{"compound": "hydroxylated hexagonal La2O3(0001), with 10.0 OH per nm²", "system": "surface O atom (bonded to 2 H and 2 La; donating an H bond to Cl, donating an H bond to O; 0.2 Å above the adsorbate-free surface's top heavy atom) beside intact adsorbed HfCl4, coverage 0.83 per nm²", "method": "r2SCAN on r2SCAN+rVV10 geometries", "remark": "one of several forms of this termination; the surface is metastable, as it has a lower form; a bond of the surface opens; a little less sure, as it converged slowly", "atoms-in-molecules (AIM) charge on O with the core vacancy present and its charge counted [e]": -0.86}
{"compound": "bare anatase TiO2(101)", "system": "ordered monolayer of the phosphonic acid C7H9O3P (R-PO(OH)2 → RPO3H* + H*, R = benzyl, H* on a surface anion), 5.17 molecules per nm², 2 per cell", "method": "optB88-vdW on rev-vdW-DF2 geometries", "remark": "this kind of calculation missed its lab check; such changes were mostly too negative; protons moved, so the layer isn't quite the equation's product", "vacuum level shift ΔE_vac on coating, excluding band bending [eV]": -1.24}
{"compound": "the reaction SiF3N(CH3)2* → N(CH3)2* + SiF3* on Co/Si-terminated CoSi2(110)", "method": "optB88-vdW//rev-vdW-DF2", "remark": "not checked against measurements", "ΔE_rxn (species adsorbed separately) [eV]": -0.70}
{"compound": "rhodium interstitial in amorphous Ga2O3", "system": "net charge +2, Fermi energy at midgap, cell average over ground-state sites", "method": "PBEsol on r2SCAN geometries", "remark": "not checked against measurements; a learned potential made the glass", "solution energy with respect to elemental bulk Rh [eV]": 0.75, "solution energy referenced to the isolated Rh atom [eV]": -5.92}
{"compound": "AlN(10-10), with one NH2 on each top Al and one H on each top N", "system": "surface N atom (bonded to H and Al, and to Sn of the adsorbate; accepting an H bond from N; level with the adsorbate-free surface's top heavy atom) beside the adsorbed product of the step N-H* + Sn(NMe2)4 → N-Sn(NMe2)3* + HNMe2, coverage 1.08 per nm²", "method": "r2SCAN+rVV10", "remark": "the product may have lower forms", "N-H bond distance [angstrom]": 1.02, "N-Al bond distance [angstrom]": 1.81, "N(surface)-Sn(adsorbate) bond distance [angstrom]": 2.06, "length of the hydrogen bond accepted from nitrogen, measured between H and the acceptor [angstrom]": 2.29}
{"compound": "an O vacancy near the interface of amorphous Al2O3 on amorphous SiO2", "system": "5.2 Å into the amorphous Al2O3 from interface 1", "method": "r²SCAN", "remark": "one site in one model; the glass itself may hold the carrier; includes a wider rearrangement of the stack; the carrier is trapped on other atoms nearby; a lower structure may be missing; the same calculation in HSE06 missed its lab check", "E_t − E_v (+2/0), a-Al2O3 [eV]": 3.64}
{"compound": "chlorine loss from adsorbed SiH3Cl (SiH3Cl* → SiH3* + Cl*) on the Si-terminated C54-TiSi2(111) slab carrying 1.7 preadsorbed C6H6/nm²", "system": "cell cross-section 1.82 nm^2", "method": "harmonic transition-state theory on rev-vdW-DF2", "remark": "this method missed its lab check on clean surfaces' barriers; a pose with a barely broken bond is lower; an adsorbed state may be short-lived; only an estimate, as no saddle converged", "200 °C forward rate constant, log10(k/s⁻¹)": 10.8, "300 °C forward rate constant, log10(k/s⁻¹)": 11.0, "400 °C forward rate constant, log10(k/s⁻¹)": 11.2}
{"compound": "CH3N(CH3)CH2CHNCH3* on Al-terminated NiAl(100)", "method": "detailed balance with unit sticking on RPBE//rev-vdW-DF2", "remark": "the same calculation in rev-vdW-DF2 missed its lab check on binding energies", "log10 k_des(200 °C) in s⁻¹": 2.4, "log10 k_des(300 °C) in s⁻¹": 5.6, "log10 k_des(400 °C) in s⁻¹": 7.7}
{"compound": "hydroxylated α-Al2O3(0001), with 15.3 bridging OH per nm²", "system": "reaction O-H* + AlMe2Cl → O-AlMe2* + HCl (first ligand exchange), 1.37 nm² cell", "method": "r2SCAN+rVV10", "remark": "the saddle may be that of another motion; so low a frequency is only rough", "lower bound for the imaginary frequency ν‡ at the saddle point [1/cm]": 109}
{"compound": "Mn_Si at the (111) twin boundary of MnP-type NiSi", "system": "one segregated atom for every 1.14 nm² of boundary", "method": "GGA-PBEsol", "remark": "not checked against measurements; the cut leaves faces that lie above the crystal's plain ones", "change in Griffith work of interfacial separation per solute atom (Rice-Wang, negative if embrittling), solute kept at the site where cleavage finds it [eV]": -0.25}
{"compound": "silicon carbodiimide nitride", "space_group": "Aea2", "system": "copper at an interstitial site", "method": "r²SCAN", "Bader charge on Cu for defect charge state q = +2 [e]": 1.03, "Bader charge on Cu for defect charge state q = +1 [e]": 0.71, "Bader charge on Cu for defect charge state q = -1 [e]": 0.63, "Bader charge on Cu for defect charge state q = -2 [e]": 0.54, "Bader charge on Cu for defect charge state q = -3 [e]": 0.37}
{"compound": "polar orthorhombic (Pca21) Hf0.5Zr0.5O2 with La on 6.25% of the cation sites and Ta on 6.25% of the cation sites", "system": "clamped to the polar phase's (001) plane at 0% biaxial strain, in its own lowest orientation, one quasi-random Hf14Zr14La2Ta2O64 cell", "method": "r²SCAN", "remark": "not checked against measurements", "total energy relative to the ferroelectric orthorhombic (Pca2_1) film [meV per formula unit]": 0.0}